Simulation summary

HSE06 on r²SCAN geometries gives a Ga atom (bonded to 5 O; to 4 O without the defect; 2.55 Å from the defect) at interstitial H (charge -1; as a hydroxyl; nearest metals Ga at 2.6 Å, Zn at 2.6 Å, Ga at 2.7 Å, Zn at 2.7 Å and In at 3.0 Å) in a-InGaZnO4 obtained at a quenching rate of 270 K ps⁻¹ (remark: such values missed their lab check; a learned potential made the glass; it may ionize in a larger cell; metals trap two of the electrons, and in HSE06 such forms are almost never as stable as charge +1; includes a lasting rearrangement of the glass; the sign means little, as η is near 1) a ⁷¹Ga quadrupole coupling constant (C_Q) of -11.9 MHz.